The (100) surface of RuB2 (Pmmn) (8.5 Å film) was studied in DFT (PBEsol), where its E_surf equals 2.90 J/m^2.